Calculated properties

LAK on r2SCAN geometries gives an O atom (bonded to 3 In and 1 Zn; 3.17 Å from the defect) at an O vacancy holding one H (charge +1; as H on metal; the missing O was bonded to 3 In and 1 Ga; nearest metals Ga at 1.9 Å, In at 2.2 Å, In at 2.4 Å, In at 2.6 Å and Zn at 3.3 Å) in low-density a-InGaZnO4 (ρ = 5.53 g/cm³) (remark: such values missed their lab check; a learned potential made the glass; includes a lasting rearrangement of the glass) a ¹⁷O quadrupolar coupling constant C_Q of -1.45 MHz.